Computed values

O₆Sc₃V (R3̄, No. 148) / HSE06 / cell volume per atom 11.4 Å3/atom